First-principles data

| Crystal | Space group | Case | Theory | Remark | Surface formation energy [J/m^2] |
|---|---|---|---|---|---|
| Zn<sub>12</sub>As<sub>7</sub>Te<sub>2</sub>(20-1) surface | Cm | - | r2SCAN | - | 0.45 |
| PbO(112) surface | I4<sub>1</sub>/a | - | r2SCAN | - | 0.32 |
| Pt8Ge | I4/mmm | (100) surface | r2SCAN | - | 1.69 |
| Be2SnSiP4 | I-4 | (114) surface | r2SCAN | may be polar | 1.19 |
| Sb<sub>7</sub>Te(001) surface | C2/m | - | r²SCAN+rVV10 | - | 0.45 |
| β-P<sub>4</sub>S<sub>3</sub>I<sub>2</sub>(111) surface | - | - | r²SCAN+rVV10 | - | 0.15 |
| CaCu<sub>2</sub>ZrO<sub>4</sub>(001) surface | P2/c | - | r2SCAN | - | 0.70 |
| Ba<sub>4</sub>As<sub>2</sub>Te(001) surface | I-42d | - | r²SCAN+rVV10 | - | 0.71 |
| Ca<sub>3</sub>ZnO(100) surface | Pm-3m | - | r2SCAN | - | 0.63 |
| Sc<sub>4</sub>AlN<sub>3</sub>(021) surface | Cmcm | - | r2SCAN | - | 1.56 |
| Tl<sub>2</sub>Ca<sub>2</sub>O<sub>5</sub>(132) surface | Cmc2<sub>1</sub> | - | r2SCAN | - | 0.87 |
| Ag<sub>15</sub>Cd<sub>4</sub>O<sub>20</sub>(120) surface | P4/m | - | r2SCAN | perhaps lowered by a distortion | 0.50 |
| Hf<sub>3</sub>Re<sub>3</sub>N(100) surface | Fd-3m | - | r2SCAN | - | 3.08 |
| K<sub>19</sub>InSn(CN<sub>2</sub>)<sub>11</sub>(011) surface | P1 | - | r²SCAN+rVV10 | perhaps lowered by a distortion | 0.42 |
| CuMgSi2O6 | P21/c | (110) surface | r2SCAN | - | 0.91 |
| SnSi<sub>9</sub>(101) surface | P2<sub>1</sub> | - | r2SCAN | - | 1.26 |
| BaAgP(10-13) surface | P6<sub>3</sub>/mmc | - | r2SCAN | - | 0.73 |
| YCu<sub>2</sub>ScS<sub>4</sub>(101) surface | P2<sub>1</sub>/m | - | r2SCAN | - | 0.57 |
| BiCu<sub>2</sub>O<sub>4</sub>(213) surface | I4<sub>1</sub>/a | - | r²SCAN+U+rVV10 | may be polar | 1.25 |
| Sc2B3C | Imm2 | (110) surface | r2SCAN | - | 1.90 |
| ScGa<sub>3</sub>O<sub>6</sub>(001) surface | Pna2<sub>1</sub> | - | r2SCAN | may be polar | 1.77 |
| ScGa<sub>3</sub>N<sub>4</sub>(010) surface | Cm | - | r2SCAN | - | 1.60 |
| BeGa<sub>2</sub>O<sub>4</sub>(100) surface | Pnma | - | r2SCAN | - | 1.63 |
| MgAl<sub>2</sub>SiP<sub>4</sub>(010) surface | Pmn2<sub>1</sub> | - | r2SCAN | - | 0.83 |
| Fe<sub>4</sub>As<sub>5</sub>Te<sub>3</sub>(100) surface | P1 | - | r2SCAN | may be polar | 0.66 |
| YSc<sub>2</sub>(20-21) surface | P6/mmm | - | r2SCAN | - | 1.11 |
| TiRu<sub>7</sub>O<sub>16</sub>(010) surface | Immm | - | r2SCAN | - | 1.19 |
| ScNi<sub>4</sub>In(111) surface | F-43m | without spin polarization | r2SCAN | - | 1.87 |
| LuIr<sub>2</sub>B<sub>2</sub>(105) surface | I4/mmm | - | PBEsol | - | 2.21 |
| chalcopyrite CuAlTe<sub>2</sub>(112) surface | - | - | r2SCAN | may be polar | 0.52 |
| Ba<sub>9</sub>Sn<sub>11</sub>O<sub>30</sub>(100) surface | P1 | - | r2SCAN | - | 1.24 |
| Ca3Y2Ge5 | Cmcm | (010) surface | r2SCAN | - | 0.53 |